| crystal | case | method | remark | result |
|---|---|---|---|---|
| single gas-phase pair of neutral B and V atoms | lowest state found, E(AB) − E(A) − E(B) | scalar-relativistic r²SCAN | not checked against measurements | two-body interaction energy at 0.1 Å separation 8467.3 eV; two-body interaction energy at 0.125 Å separation 5947.0 eV; two-body interaction energy at 0.15 Å separation 4387.1 eV; two-body interaction energy at 0.2 Å separation 2588.1 eV; two-body interaction energy at 0.25 Å separation 1622.5 eV; two-body interaction energy at 0.3 Å separation 1066.6 eV |
| single gas-phase pair of neutral Ca and Ba atoms | lowest state found, E(AB) − E(A) − E(B) | scalar-relativistic MP2 | not checked against measurements | two-body interaction energy at 1 Å separation 193.5 eV; two-body interaction energy at 1.1 Å separation 132.9 eV; two-body interaction energy at 1.2 Å separation 92.51 eV; two-body interaction energy at 1.3 Å separation 66.50 eV; two-body interaction energy at 1.4 Å separation 48.07 eV; two-body interaction energy at 1.5 Å separation 35.02 eV |
| single gas-phase pair of neutral Co and Tl atoms | lowest state found, E(AB) − E(A) − E(B) | scalar-relativistic MP2 | not checked against measurements; lacks spin-orbit coupling, which matters here; far from CCSD(T), as second order isn't enough | two-body interaction energy at 1.6 Å separation 11.67 eV; two-body interaction energy at 1.8 Å separation 3.406 eV |
| single gas-phase pair of neutral C and Ga atoms | lowest state found, E(AB) − E(A) − E(B) | scalar-relativistic LDA | not checked against measurements | two-body interaction energy at 0.9 Å separation 44.21 eV; two-body interaction energy at 1 Å separation 27.03 eV; two-body interaction energy at 1.1 Å separation 15.65 eV; two-body interaction energy at 1.2 Å separation 8.199 eV; two-body interaction energy at 1.3 Å separation 3.400 eV; two-body interaction energy at 1.4 Å separation 0.404 eV |
| single gas-phase pair of neutral Na and Xe atoms | lowest state found, E(AB) − E(A) − E(B) | scalar-relativistic LDA | not checked against measurements | two-body interaction energy at 1.2 Å separation 49.49 eV; two-body interaction energy at 1.3 Å separation 35.53 eV; two-body interaction energy at 1.4 Å separation 25.91 eV; two-body interaction energy at 1.5 Å separation 18.96 eV; two-body interaction energy at 1.6 Å separation 13.82 eV; two-body interaction energy at 1.8 Å separation 7.187 eV |
| single gas-phase pair of neutral Kr and Rh atoms | lowest state found, E(AB) − E(A) − E(B) | scalar-relativistic LDA | not checked against measurements | two-body interaction energy at 0.3 Å separation 9853.8 eV; two-body interaction energy at 0.35 Å separation 6623.5 eV; two-body interaction energy at 0.4 Å separation 4688.9 eV; two-body interaction energy at 0.45 Å separation 3331.7 eV; two-body interaction energy at 0.5 Å separation 2375.4 eV; two-body interaction energy at 0.6 Å separation 1307.4 eV |
| single gas-phase pair of neutral Cd and Os atoms | lowest state found, E(AB) − E(A) − E(B) | scalar-relativistic r²SCAN | not checked against measurements; lacks spin-orbit coupling, which matters here | two-body interaction energy at 1.8 Å separation 8.932 eV; two-body interaction energy at 2 Å separation 3.155 eV; two-body interaction energy at 2.2 Å separation 0.519 eV; two-body interaction energy at 2.4 Å separation -0.468 eV; two-body interaction energy at 2.6 Å separation -0.692 eV |
| single gas-phase pair of neutral Li and Ba atoms | lowest state found, E(AB) − E(A) − E(B) | scalar-relativistic PBE0 | not checked against measurements | two-body interaction energy at 1.4 Å separation 12.12 eV; two-body interaction energy at 1.5 Å separation 8.634 eV; two-body interaction energy at 1.6 Å separation 6.200 eV; two-body interaction energy at 1.8 Å separation 3.348 eV; two-body interaction energy at 2 Å separation 1.972 eV; two-body interaction energy at 2.2 Å separation 1.272 eV |